{"formula": "Cr adatom on a free-standing 1H-MoS2 monolayer with a single top-side S vacancy, biaxially stretched by 6%", "case": "landing site for approach from below", "xc": "r2SCAN+rVV10", "Bader charge of Cr [e]": 1.02, "Hirshfeld moment of Cr [μB]": 3.84, "net spin moment [μB]": 2, "shortest Cr-S distance [Å]": 2.26, "shortest Cr-Mo distance [Å]": 3.02}
{"formula": "cubic HfN", "sg": "Fm-3m, #225", "case": "interstitial Cr atom (Cr_i)", "xc": "r2SCAN", "Bader charge of Cr [e]": 0.46, "magnetic moment of Cr [μB]": 0, "relaxation volume [Å³]": 18.5, "shortest Cr-N distance [Å]": 1.94, "shortest Cr-Hf distance [Å]": 2.09}